DFT results

[r²SCAN0] Ti2HfSr3O9 (P4/mmm), P = 12 GPa: theoretical direct band gap = 4.703 eV